[r²SCAN+rVV10 with HSE06 band edges] Pm-3m LaZn(110) on I-42d AgGaSe2(101) (remark: this method failed a lab check: a barrier's change between two metals on one substrate): Schottky barrier height for electrons = -0.0233 eV, Schottky barrier height for holes = 1.41 eV
[r²SCAN+rVV10 with HSE06 band edges] hexagonal ZnS (0001)A [4H polytype]/Sb2Te3 (0001) heterojunction: ΔE_v (ZnS relative to Sb2Te3) = -1.89 eV, ΔE_c (ZnS relative to Sb2Te3) = 1.34 eV
[r²SCAN+rVV10] Pnma Fe3C(110) on P-3m1 BaMg2As2(10-11), fit 2 (remark: this method failed a lab check: work of separation): work of separation (WoS) = 1.41 J m-2
[HSE06 with spin-orbit coupling where it matters, over all directions] chalcopyrite ZnGeAs2 (I-42d): effective mass of electrons = 0.06 mₑ
[r²SCAN+rVV10 with HSE06 band edges] hexagonal GaN (10-10) contacted by Re (10-10) (remark: this method failed a lab check: a barrier's change between two metals on one substrate): Schottky barrier height for electrons = 1.25 eV, Schottky barrier height for holes = 1.95 eV; vs expt.: Re on GaN: Schottky barrier for electrons = 0.82 eV (1.5e+17 carriers per cm³, n-type, ideality factor 1.1)
[r²SCAN+rVV10] KYS2 (0001)/tetragonal BaTiO3 (100) junction, coincidence cell 3: work of separation (WoS) = 0.561 J m-2, shortest nearest-neighbor distance across the interface = 2.72 Å, interface dipole = -2.34 eV
[r²SCAN+rVV10] Imm2 Cu2SnTe3(010) on Fd-3m CoCr2O4(110) (remark: this method failed a lab check: work of separation): work of separation (WoS) = 1.06 J m-2
[r²SCAN+rVV10 with HSE06 band edges] F-43m InAs(110) on Fm-3m PbSe(110): ΔE_v (InAs relative to PbSe) = -0.0904 eV, ΔE_c (InAs relative to PbSe) = -0.110 eV